Calculated properties

[PBEsol] SrCaRhGa(11-20) in R3m, 8.5 Å film: surface energy = 0.77 J/m2
[PBEsol] TiWMo2Co12 in P-6m2, Re substituting for Mo, 1 in 6: density of states within about 0.4 eV of the Fermi level = 0.941 states/eV per atom
[HSE12] Mg2Zn3S4Se(100) in I-4m2, 7.8 Å film: computed band gap = 3.83 eV
[PBEsol] TaNi2P2, film, in (11-20) orientation,, about 15 Å thick (on the ordered crystal's own axes): density of states within about 0.2 eV of the Fermi level = 0.566 states/eV per atom
[v2-sregTM] BaPbCl4(101) in P4/mmm, 4.1 Å film: electron affinity = 3.70 eV
[PBEsol] AlGaPAs in I-4m2 (remark: doubtful: the cell and its end members may not have kept one structure): energy of mixing from Al2PAs and Ga2PAs in the P4/mmm structure = 10.06 meV/atom
[EAM (force field)] Ag2Al in C2/c: volume = 17.0 Å³/atom
[r2SCAN] Ac4CoCl5(100) in Immm, 8.0 Å film: ionization energy = 2.65 eV
[r2SCAN] MgCdHg3Te5 in Cm, As(Te) center (next to 3 Cd and 1 Hg), 1 in 15: lattice constant a = 7.985 Å, lattice constant b = 4.612 Å, lattice constant c = 18.93 Å, mean distance from the doped site to its 4 nearest neighbours = 2.586 Å, change in volume per atom = -1.757 %
[HSE06] K5RbBr6 in Cm: computed band gap = 5.34 eV
[r2SCAN+rVV10] KCr5Se8 in C2/m, neutral Se vacancy (site 4 of 4), 28-atom cell: computed gap between filled and empty levels = 0.000 eV
[BEEF-vdW] TiNbWN3 in P3m1, Ti(W)⁰ center, 24-atom cell: density of states within about 0.4 eV of the Fermi level = 0.340 states/eV per atom
[r2SCAN] BaSrSi in Pnma, neutral Sr-on-Ba antisite, 24-atom cell, from the pure elements: defect formation energy = 0.08 eV
[HSE06] VRhSb in F-43m (remark: doubtful: it includes the strain energy of another functional's geometry): energy of formation = -0.57 eV/atom
[rev-vdW-DF2] Sc4IrCu2Zn(10-10) in R-3m, 5.3 Å film: density of states within about 0.2 eV of the Fermi level = 0.920 states/eV per atom
[HSEsol] BaHAt in P4/nmm: computed smallest direct gap = 3.407 eV
[r2SCAN] La2AgGa2 in C2/m, Ga(Ag)⁰ center, 30-atom cell: density of states within about 0.4 eV of the Fermi level = 0.715 states/eV per atom
[r2SCAN+SOC] BaMg2AgSi in I4mm, (100) surface, 9.1 Å film: computed band gap = 0.00 eV
[HSE06] K2S2O5 in P21/m: computed widest gap near the Fermi level = 4.746 eV, computed gap between filled and empty levels = 4.746 eV
[PBEsol] ZnCo3Te4O12 in P-1 (remark: not the ground state): net moment = 0.45 μB/atom
[rMS-RPBEl] Sr6In2NF in Fm-3m, Sn(In) center, 1 in 8 (remark: doubtful): density of states within about 0.4 eV of the Fermi level = 0.582 states/eV per atom
[PBEsol] WPt3(100) in Pmmn, 9.1 Å film: work function = 5.43 eV
[HISS] Sc2InF7 in Cmmm, V(F)⁰ center (site 2 of 3), 30-atom cell (remark: doubtful): computed widest gap near the Fermi level = 2.739 eV
[r2SCAN] GdTlTe2(11-20) in R-3m, 8.8 Å film: largest spin moment on one atom = 6.819 μB
[HSE06] Si2C in P2/m, C(i)⁰ center, 24-atom cell, Si-rich (remark: doubtful: it includes the strain energy of another functional's geometry): defect formation energy = 1.58 eV
[r2SCAN] Ca3Bi3As2PS3 in Cm: energy of formation = -1.07 eV/atom
[SOGGA] Y2TaPt4Ge3 in C222, Au(Pt) center (site 3 of 3), 1 in 12: density of states within about 0.4 eV of the Fermi level = 0.569 states/eV per atom
[MACE-MPA-0 (machine-learned potential)] Ga4BAs3Sb2 in R3m: shear modulus (Hill average) = 30.98 GPa, Young's modulus (Hill average) = 79.79 GPa, elastic constant C11 = 108.7 GPa, elastic constant C12 = 40.98 GPa, elastic constant C13 = 35.49 GPa, elastic constant C33 = 122.7 GPa
[rigid-ion Morse (force field)] Mn2GeO4 in Pbam (remark: not the ground state): volume = 10.6 Å³/atom
[r2SCAN+rVV10] HfRuPdGa(100) in I-4m2, 10.5 Å film: surface energy = 2.37 J/m2
[r2SCAN] Hf5Ga2C3 in C2/m: density of states within about 0.4 eV of the Fermi level = 0.250 states/eV per atom
[optB88-vdW] LaSc2Ga2 in I4/mmm, Zr(Sc) center, 1 in 10 (remark: doubtful: it includes the strain energy of another functional's geometry): substitution energy = 0.29 eV